First-principles data

Q: What does RPBE at r²SCAN's lattice give for a H–Ga defect pair (H_i–Ga_Mg) in B1 MgO (charge 0, C3v symmetry, local vibrational mode: the 2nd highest of 2, a bend or wag of H across its bond to Ga, 2-fold degenerate)?
A: The harmonic frequency is 1181 cm-1.